Calculated properties

1. Ag2 Cs2 Hf1 S1 Se3 in P1, no. 1: HSE06 highest zone-centre vibration of the computed cell 356.2 cm⁻¹, energy of mixing from Cs2Ag2HfSe4 and Cs2Ag2HfS4 in the C222 structure 0.310 meV/atom
2. stannite-type Cu2ZnSnSe4: PBEsol highest zone-centre vibration of the computed cell 223.3 cm⁻¹
3. Au4TeSe in P4mm: optB88-vdW highest zone-centre vibration of the computed cell 205.3 cm⁻¹
4. C1 Ge1 Si8 Sn2 in Cm, no. 8: r2SCAN highest zone-centre vibration of the computed cell 673.8 cm⁻¹, energy of mixing from SnSi4C and SnSi4Ge in the P3m1 structure 15.22 meV/atom
5. CaZnMo2O8 in I-4: PBEsol highest zone-centre vibration of the computed cell 864.6 cm⁻¹
6. PbHfO3 in Cm: PBEsol highest zone-centre vibration of the computed cell 772.1 cm⁻¹
7. Li3Cu2 in Fmmm: PET-MAD-S 1.6 (machine-learned potential) highest zone-centre vibration of the computed cell 429.3 cm⁻¹
8. Al2 As1 In2 P1 Sb2 in Fmm2, no. 42: LDA highest zone-centre vibration of the computed cell 368.7 cm⁻¹, energy of mixing from In4PAsSb2 and Al4PAsSb2 in the I-42m structure 9.129 meV/atom
9. AgAlSnS4 in I-4: PBEsol highest zone-centre vibration of the computed cell 439.9 cm⁻¹
10. intermetallic NiCu in C2/m, no. 12: SevenNet-0 (machine-learned potential) highest zone-centre vibration of the computed cell 238.2 cm⁻¹
11. sodium lithium gold fluoride NaLiAu2F8 in C2/m, no. 12: SevenNet-l3i5 (machine-learned potential) highest zone-centre vibration of the computed cell 557.0 cm⁻¹
12. Ag4 Au4 S3 Se1 in Cm, no. 8: HSE06 highest zone-centre vibration of the computed cell 319.3 cm⁻¹